Simulation summary

crystal  space group  system  method  largest eigenvalue of the on-site force-constant matrix (all other atoms held fixed) [eV/Å²]  self-force constant along the middle principal axis with the rest of the lattice frozen [eV/Å²]  on-site IFC (softest axis, other atoms fixed) [eV/Å²]
diamond cubic Si  Fd-3m  Se on Si's site next to interstitial O, charge 0, Cs symmetry, atom: the defect's O, with 2 Si as neighbours  r²SCAN  58.3  4.18  1.51